Computed values

AlCl₃/fluorinated α-Al₂O₃(0001) (15.3 bridging F nm⁻²), intact molecule, surface coverage 0.73 nm^-2; r²SCAN+rVV10; shortest nonbonded distance from Al of the adsorbed species to F of the substrate surface 2.62 angstrom; maximum change in Al–Cl bond length upon adsorption 0.008 angstrom